Formula & System & Theory & Remark & E$_{B}$(Zn 2p3/2) − E$_{B}$(substrate Zn 2p3/2) [eV] \\
\hline
fluorinated wurtzite ZnO(10-10), with 11.9 F per nm² & surface Zn atom (bonded to 3 O and 2 F; 1.4 Å below the adsorbate-free surface's top heavy atom) beside intact adsorbed EtSH, coverage 0.75 per nm² & PBEsol ΔSCF on r2SCAN+rVV10 geometries & its lab check passed, but had no case like this; the surface is metastable, as it has a lower form; a bond of the surface opens & 0.08 \\
bare zinc-blende ZnS(110) & surface Zn atom (bonded to 3 S, and to N of the adsorbate; 0.2 Å below the adsorbate-free surface's top heavy atom) beside intact adsorbed pyridine, adsorbate coverage of 0.82 per nm² & PBEsol ΔSCF on r2SCAN+rVV10 geometries & its lab check passed, but had no case like this & -0.24 \\